1. Ti4Ni2O (Fd-3m), (111) surface, ending in 3 Ti over TiO3: r²SCAN work function φ 3.42 eV
2. hexagonal Y₅Sb₃(101̄1) surface (P6₃/mcm, no. 193), outermost layer Sb, subsurface Y: r2SCAN+rVV10 work function φ 3.30 eV
3. hexagonal LaPdCu(0001) surface (P6̄m2, no. 187), outermost layer La, subsurface PdCu: r²SCAN work function φ 2.65 eV
4. Sr5InGe2 (I4/mcm), (101) surface, ending in half a plane of In over Sr: r²SCAN work function φ 2.89 eV
5. hexagonal BaPdAs(101̄1) surface (P6̄m2, no. 187), outermost layer As, subsurface Ba: r2SCAN+rVV10 work function φ 3.56 eV
6. hexagonal-diamond germanium(0001) surface (P6₃/mmc, no. 194), outermost layer Ge, subsurface Ge: r²SCAN work function φ 4.81 eV; vs expt.: Ge (diamond, Fd-3m): work function 5 eV
7. La6P2Se3S (C2/m), (100) surface, ending in La2PSe over La2PSe: r2SCAN+rVV10 work function φ 2.67 eV
8. B2 PdBe(100) surface (Pm3̄m, no. 221), outermost layer Be, subsurface Pd: r²SCAN work function φ 3.22 eV
9. cubic Ti₄ON₃(210) surface (Pm3̄m, no. 221), outermost layer Ti₂ON, subsurface Ti₂N₂: r²SCAN work function φ 2.54 eV
10. orthorhombic ZrRhP(001) surface (Pnma, no. 62), outermost layer Rh, subsurface P: r²SCAN work function φ 3.93 eV
11. monoclinic Zn₂GeAs₃(010) surface (Cc, no. 9), outermost layer half a layer of Zn₂As₂, subsurface ZnGeAs₂: r²SCAN work function φ 4.40 eV
12. orthorhombic Ga₄Al₅(110) surface (Cmmm, no. 65), outermost layer GaAl₂, subsurface Ga: r²SCAN work function φ 4.05 eV
13. cubic neodymium bismuthide(100) surface (Fm3̄m, no. 225), outermost layer NdBi, subsurface NdBi: r2SCAN+rVV10 work function φ 3.97 eV
14. hexagonal ordered ZrSb₀.₂₅As₀.₂₅P₀.₅(101̄0) surface (P6̄m2, no. 187), outermost layer As (out of Zr₂As), subsurface 2 Zr (out of Zr₂Sb) and 2 P: r²SCAN work function φ 4.04 eV
15. tetragonal ScVP(001) surface (P4/nmm, no. 129), outermost layer Sc, subsurface P: r²SCAN work function φ 2.91 eV
16. tetragonal YMnRuSi₂(103) surface (I4̄m2, no. 119), outermost layer half a layer of Mn, subsurface Si: r²SCAN work function φ 3.89 eV
17. orthorhombic perovskite calcium ruthenium trioxide(010) surface, outermost layer O, subsurface Ru: r²SCAN work function φ 4.83 eV
18. Heusler LiRhGa₂(110) surface, outermost layer LiRhGa₂, subsurface LiRhGa₂: r²SCAN work function φ 3.86 eV
19. MgAlSi (Pnma), (101) surface, ending in MgSi over Mg: r²SCAN work function φ 3.72 eV
20. tetragonal Mn₁₁Pd₂₁(111) surface (P4/mmm, no. 123), outermost layer Mn₇Pd₉, subsurface Mn₄Pd₁₂: r²SCAN work function φ 4.59 eV
21. tetragonal VAu₄(101) surface (I4/m, no. 87), outermost layer Au, subsurface Au and V: r²SCAN work function φ 4.86 eV
22. δ-vanadium nitride(111) surface, outermost layer half a layer of V, subsurface N: r²SCAN work function φ 3.83 eV; vs expt.: VN (Fm-3m): work function 3.56 eV
23. Heusler Pd2MnGe (Fm-3m), (111) surface, ending in Mn over Pd: r²SCAN work function φ 3.66 eV
24. monoclinic NbRh(101̄) surface (P2/m, no. 10), outermost layer Nb, subsurface Rh: r²SCAN work function φ 4.59 eV
25. tetragonal BaNi₂As₂(101) surface, outermost layer As, subsurface Ni: r²SCAN work function φ 4.13 eV
26. orthorhombic NiSbTe(010) surface (Pmn2₁, no. 31), outermost layer Sb, subsurface Sb: r²SCAN work function φ 4.41 eV
27. orthorhombic Sc₂SbSe(100) surface (Pnma, no. 62), outermost layer SbSe, subsurface Sc: r²SCAN work function φ 4.18 eV
28. orthorhombic Zr₈Co₂IrCu(001) surface (C222, no. 21), outermost layer Zr, subsurface CoCu: r²SCAN work function φ 3.60 eV
29. tetragonal indium monofluoride(100) surface (P4/nmm, no. 129), outermost layer InF, subsurface InF: r2SCAN+rVV10 work function φ 3.70 eV
30. Fe2AlO4 spinel (Fd-3m), (111) surface, ending in Al over 4 O: r²SCAN work function φ 4.57 eV
31. tetragonal Pd₄Sb(121) surface (I4/m, no. 87), outermost layer Pd₄Sb, subsurface Pd₄Sb: r²SCAN work function φ 4.88 eV
32. orthorhombic NbNiAs(100) surface (Pnma, no. 62), outermost layer Nb, subsurface Ni: r²SCAN work function φ 3.97 eV